DFT results

Compound	Space group	System	Theory	Result
TiSiGe	F222	(110) surface, 8.4 Å thick film	PBEsol	mean distance to the closest neighbouring atom 2.527 angstrom; slab thickness between the outermost nuclei 7.485 angstrom; smallest interatomic separation 2.487 angstrom
NbSi3C4	P3m1	-	revPBE	near-Fermi-level density of states (DOS, window half-width ≈ 0.4 eV) 0.308 states/eV per atom